First-principles data

| Crystal | Case | Theory | Remark | Result |
|---|---|---|---|---|
| initially bare ZrN(100), after adsorbing 2.4 I per nm² | 0.84 nm² cell | r2SCAN+rVV10 | from a provisional projection | back-bond strength as mean ICOHP before modification, Zr–N bonds that stay intact at surface Zr bonding to 1 added I -3.69 eV; back-bond strength as mean ICOHP after modification, intact Zr–N bonds of surface Zr bonded to 1 added I -3.42 eV |
| initially bare GaN(10-10), after replacing 2 N by 3 O at 1.0 places per nm² | 0.99 nm² cell | r2SCAN+rVV10 | from a provisional projection | back-bond strength as mean ICOHP before modification, Ga–N bonds that stay intact at surface Ga bonding to 2 added O -5.74 eV; back-bond strength as mean ICOHP after modification, intact Ga–N bonds of surface Ga bonded to 2 added O -5.31 eV |